DFT results

Si (silicon), C substitutional adjacent to a S substitutional, charge +1, spin 1/2, about C3v symmetry, nucleus: Si with 1 C at 1.91 Å and 3 Si at 2.37 to 2.41 Å, 1.91 Å from the atom with the most spin, mean of 3 alike by HSE06 (remark: sensitive to the k-mesh; rough, as it's sensitive to the k-mesh; the isotropic part lacks core polarization) => ²⁹Si a$_{iso}$ 33.1 MHz, anisotropic ²⁹Si hyperfine constant b (A∥ = a + 2b) 0.84 MHz